Calculated properties

With rev-vdW-DF2, we obtain for the band of the bend of OH bonded to Si (mixed with the Si-O stretch of OH bonded to Si; motion of the slab's own bonds; one mode per cell) at the reacting site after the step O-MoOCl3* + H2S → O-MoOCl2(SH)* + HCl (earlier: MoOCl4 binds at O-H and loses Cl as HCl) on hydroxylated α-cristobalite SiO₂(101) (single silanols, 4.9 OH/nm²) (supercell cross-section 1.6 nm²) (remark: such values missed their lab check in r2SCAN+rVV10; the product may have lower forms; less sure, as it couples to atoms that were held) a harmonic wavenumber of 854 cm-1.